[scalar-relativistic CCSD(T)] isolated H⁰–Na⁰ atom pair, lowest electronic state found, relative to the separate atoms (remark: not checked against measurements): energy relative to the separated atoms at R = 0.25 Å = 181.8 eV, energy relative to the separated atoms at R = 0.3 Å = 119.9 eV, energy relative to the separated atoms at R = 0.35 Å = 82.29 eV, energy relative to the separated atoms at R = 0.4 Å = 58.60 eV, energy relative to the separated atoms at R = 0.45 Å = 43.22 eV, energy relative to the separated atoms at R = 0.5 Å = 32.96 eV
[one-shot HSE06 on r²SCAN+rVV10 orbitals and geometries] free-standing HfO2 slab (parent phase: polar orthorhombic Pca21, orientation: (101), cation layers: 8), polar axis c, at +3% biaxial strain, bare (remark: not checked against measurements; it may have no barrier to the lower form; only metastable; the k-mesh can miss a band edge): ionization potential E_vac − E_VBM at the positively polarized surface = 5.79 eV, IP (P⁻ surface) = 7.24 eV, χ (P⁺ surface) = 1.55 eV, electron affinity (EA) on the face with negative polarisation charge = 3.00 eV, calculated VBM–CBM gap (counting any surface states) = 4.24 eV
[scalar-relativistic CCSD(T)] isolated B⁰–Hf⁰ atom pair, lowest electronic state found, relative to the separate atoms (remark: not checked against measurements; lacks spin-orbit coupling, which matters here): energy relative to the separated atoms at R = 0.7 Å = 185.5 eV, energy relative to the separated atoms at R = 0.8 Å = 110.1 eV, energy relative to the separated atoms at R = 0.9 Å = 65.34 eV, energy relative to the separated atoms at R = 1 Å = 39.02 eV, energy relative to the separated atoms at R = 1.1 Å = 23.62 eV, energy relative to the separated atoms at R = 1.4 Å = 4.664 eV
[r²SCAN+rVV10] HfO2 (polar orthorhombic, Pca2_1) co-doped with Al on 6.25% and Sc on 6.25% of cation sites, with charge-compensating vacancies on 3.12% of the O sublattice, stress-free, one quasi-random Hf28Al2Sc2O62 cell, lowest unconstrained path found for polarization reversal in 32 formula units (remark: not checked against measurements): switching barrier E_b = 15.3 meV per formula unit